Simulation summary

- (2×1) Si(100) with one fluorine atom chemisorbed on each atom of the surface dimers, etch step (*O)(*Si)(*SiF)SiF + HF(g) → (*O)(*SiF)SiF2 + *SiH (HF breaking the Si-Si back bond; O inserted in one of its back bonds), computational cell spanning 1.18 nm² in the surface plane: r2SCAN+rVV10 zero-point energy correction to the barrier relative to the adsorbed reactant -0.06 eV, ZPE(TS) − ZPE(separated reactants) -0.01 eV, zero-point energy correction to the adsorption energy prior to reaction 0.05 eV, ZPE(product) − ZPE(separated reactants) 0.04 eV
- hydroxylated α-quartz SiO2(0001) surface with a geminal silanol density of 9.7 OH/nm², etch step (*O)2Si(OH)2 + HF(g) → (*O)SiF(OH)2 + *OH (HF breaking the Si-O back bond), simulation cell with a 1.44 nm² cross-section parallel to the surface: r2SCAN+rVV10 ZPE correction to the activation energy from the adsorbed state -0.04 eV, zero-point correction to the apparent activation barrier, measured from the separated reactants 0.04 eV, ZPE correction to the adsorption energy before reaction 0.09 eV, ZPE(product) − ZPE(separated reactants) 0.11 eV